tetragonal TiTa₂Fe₃ (space group P4/mmm, no. 123), neutral Fe vacancy (14-fold site), 24-atom host supercell by DFT (PBEsol) -> average DOS within approximately ±0.4 eV of the Fermi level 0.827 states/eV per atom, spin polarisation near the Fermi level 40.42 %, total magnetization of the cell 4.872 μ_B, max. atomic spin moment ms 1.083 μ_B
trigonal Zr₃SSe₃Te₂ (space group P3m1, no. 156), Nb incorporated on the Zr sublattice (site 3 of 3), 1 in every 12 substituted by rVV10 -> average DOS within approximately ±0.4 eV of the Fermi level 0.356 states/eV per atom
hexagonal Hf₄ZnAlN₂ (space group P-6m2, no. 187), neutral N vacancy, 32-atom host supercell by DFT (PBEsol) -> average DOS within approximately ±0.4 eV of the Fermi level 0.438 states/eV per atom
PtNi3Si5 (space group P3m1), In substituting for Si (site 5 of 5), 1 in 20 by DFT (PBEsol) -> average DOS within approximately ±0.4 eV of the Fermi level 0.304 states/eV per atom
monoclinic MgSc₂CSb (space group P2/m, no. 10) by DFT (r2SCAN) -> average DOS within approximately ±0.4 eV of the Fermi level 0.436 states/eV per atom
PdCuAl2 (space group P4/mmm) by optB88-vdW -> average DOS within approximately ±0.4 eV of the Fermi level 0.207 states/eV per atom
trigonal Mg₆PtIn₂ (space group P31m, no. 157) by HSEsol -> average DOS within approximately ±0.4 eV of the Fermi level 0.313 states/eV per atom
tetragonal La₅Zn₂Sn (space group I4/mcm, no. 140), In incorporated on the Zn sublattice, 1 in every 8 substituted by hybrid DFT (HSE06) -> average DOS within approximately ±0.4 eV of the Fermi level 0.897 states/eV per atom
cubic W₃Ge (space group Pm-3n, no. 223), neutral Ge vacancy, 32-atom host supercell by DFT (PBEsol) -> average DOS within approximately ±0.4 eV of the Fermi level 0.439 states/eV per atom
Sc6InGa5 (space group Immm), neutral Sc vacancy (next to 6 Ga, 2 In and 6 Sc), 24-atom cell by N12 -> average DOS within approximately ±0.4 eV of the Fermi level 0.659 states/eV per atom
MnCo2Al (space group Fm-3m), Pt substituting for Co, 1 in 16 by TM -> average DOS within approximately ±0.4 eV of the Fermi level 0.533 states/eV per atom, spin polarisation near the Fermi level 71.43 %, total magnetization of the cell 33.02 μ_B, max. atomic spin moment ms 2.714 μ_B
LaInAl (space group Pnma), neutral In vacancy, 24-atom cell by DFT (PBEsol) -> average DOS within approximately ±0.4 eV of the Fermi level 0.727 states/eV per atom
tetragonal Mg₆VFeO₈ (space group P4/mmm, no. 123) by DFT (PBEsol) -> average DOS within approximately ±0.4 eV of the Fermi level 0.293 states/eV per atom, spin polarisation near the Fermi level -12.33 %, max. atomic spin moment ms 3.190 μ_B
tetragonal Sr₂Pd₃AgBi₄ (space group P-4m2, no. 115) by BEEF-vdW -> average DOS within approximately ±0.4 eV of the Fermi level 0.441 states/eV per atom
orthorhombic Zr₂PtSi₂ (space group Immm, no. 71) by DFT (PBEsol) -> average DOS within approximately ±0.4 eV of the Fermi level 0.546 states/eV per atom
rhombohedral Hf₃ZrTiN₅ (space group R3m, no. 160) by r2SCAN+rVV10+SOC -> average DOS within approximately ±0.4 eV of the Fermi level 0.320 states/eV per atom
K2PtCl6-type K₂RuBr₆, neutral Ru vacancy, 36-atom host supercell by SCAN+rVV10 (remark: doubtful: the run may have ended in a false, metastable or unconverged electronic or spin state) -> average DOS within approximately ±0.4 eV of the Fermi level 0.770 states/eV per atom, spin polarisation near the Fermi level -31.04 %, total magnetization of the cell 7.74 μ_B, max. atomic spin moment ms 1.783 μ_B
trigonal La₃Bi₂S (space group P-3m1, no. 164), P incorporated on the S sublattice, 1 in every 4 substituted by DFT (PBEsol) -> average DOS within approximately ±0.4 eV of the Fermi level 0.353 states/eV per atom
trigonal FeCo₃Ni₈ (space group P-31m, no. 162) by HSEsol -> average DOS within approximately ±0.4 eV of the Fermi level 0.385 states/eV per atom, spin polarisation near the Fermi level -46.08 %, max. atomic spin moment ms 3.376 μ_B
cubic MgPtPdGe (space group F-43m, no. 216), neutral Pt vacancy, 32-atom host supercell by DFT (r2SCAN) -> average DOS within approximately ±0.4 eV of the Fermi level 0.418 states/eV per atom
Hf5NbN6 (space group R32), Sn substituting for Hf (site 2 of 2), 20% Sn by r2SCAN-L -> average DOS within approximately ±0.4 eV of the Fermi level 0.282 states/eV per atom
TiPd3Zn2 (space group P4/mmm), neutral Ti vacancy, 24-atom cell by r2SCAN+rVV10 -> average DOS within approximately ±0.4 eV of the Fermi level 0.468 states/eV per atom, spin polarisation near the Fermi level 10.19 %, total magnetization of the cell 1.927 μ_B, max. atomic spin moment ms 0.626 μ_B
ScHfN2 (space group P4/mmm), Zr substituting for Hf, 1 in 8 by hybrid DFT (HSE06) -> average DOS within approximately ±0.4 eV of the Fermi level 0.186 states/eV per atom
trigonal B₃N₂As (space group P3m1, no. 156), neutral interstitial N, 48-atom host supercell by GFN1-xTB (tight binding) -> average DOS within approximately ±0.4 eV of the Fermi level 0.033 states/eV per atom